* SnGe2STe2 (space group Cm), +1% strain applied along the [010] axis: DFT-PBE strain energy per atom 0.472 meV/atom, uniaxial stress (+ tensile, − compressive) 0.549 GPa